DFT results

[HISS] O interstitial in amorphous In-Ga-Zn-O (In:Ga:Zn = 1:1:2), at a site where it rests at charge 0 as a peroxide ion, with O bonded to Ga at 1.89 Å, Ga at 1.97 Å, and O bonded to Zn at 2.10 Å, In at 2.14 Å, Fermi level at the conduction band minimum, against ½O2 (remark: a learned potential made the glass; not checked against measurements, and a related check on crystals missed; one site in one model): formation energy of the defect in the 0 charge state = 1.04 eV
[HSE06 (relaxed in HSE06)] an interstitial O2 molecule in amorphous In-Zn oxide (In:Zn = 1:1), at a site beside a void where it rests at charge 0 as a triplet O2 molecule, with O bonded to no metal, and O bonded to no metal, Fermi level at the conduction band minimum, against O2 gas (remark: a learned potential made the glass; not checked against measurements, and a related check on crystals missed; without dispersion; one site in one model): formation energy of the defect in the 0 charge state = 0.95 eV, formation energy of the defect in the -1 charge state = 0.45 eV, formation energy of the defect in the -2 charge state = 0.45 eV
[optB88-vdW//rev-vdW-DF2] Al(C₂H₅)* on Al-terminated θ-CuAl₂(001) (remark: the same calculation in rev-vdW-DF2 missed its lab check): E_f [reference phases: Al(s), CH₄(g), H₂(g)] = 1.03 eV
[optB88-vdW//rev-vdW-DF2] CH₃CH₂O adsorbed on Ir(111) with an F precoverage of 11.6 nm⁻², supercell area of 1.03 nm² (remark: the same calculation in rev-vdW-DF2 missed its lab check on clean surfaces): energy of formation from CH₄(g), H₂O(g) and H₂(g) = 0.55 eV, adsorption energy difference from the bare surface (positive if weaker) = -0.86 eV
[RPBE//rev-vdW-DF2] CCCCC adsorbed on Rh(211) (remark: the same calculation in rev-vdW-DF2 missed its lab check): formation energy w.r.t. CH₄(g) + H₂(g) = 9.40 eV
[rev-vdW-DF2] Ru(101̄1) with adsorbed CH₃C(CH₂)CC(CH₂)CH₃ (remark: this method missed its lab check): formation energy w.r.t. CH₄(g) + H₂(g) = 3.96 eV
[DD-PBE0] Cl interstitial in amorphous In-Ga-Zn-O (In:Ga:Zn = 4:2:3), at a site where it rests at charge -1 as a chloride ion, with Cl bonded to Zn at 2.56 Å, In at 2.60 Å, Zn at 2.82 Å, In at 2.98 Å, Fermi level at the conduction band minimum, against ½Cl2 (remark: a learned potential made the glass; not checked against measurements; one site in one model; includes a lasting rearrangement of the glass): formation energy of the defect in the -1 charge state = -0.62 eV
[HISS] interstitial H near the interface of SiO₂ on the polar faces of 4H-SiC, 4.1 Å into the amorphous SiO2 from interface 2, the C face, (000-1), of 4H-SiC against SiO2, bonded to 1 O at charge +1, bonded to 1 Si at charge -1, Fermi level at the VBM of 4H-SiC, against H2 molecules (remark: one site in one model; not checked against measurements): formation energy, charge state +1 = -1.04 eV, formation energy, charge state 0 = 2.32 eV, formation energy, charge state -1 = 4.93 eV